Calculations on GaIn3Se3S (P3m1) (at 8 GPa) with DFT (LDA) yield an average electron effective mass of 0.29 m_e.